Calculated properties

DFT-r2SCAN gives Co₃Si₅ in No. 12 a volume per atom of 11.9 Å^3/atom.
DFT-r2SCAN gives WBC in No. 62 a volume per atom of 8.9 Å^3/atom.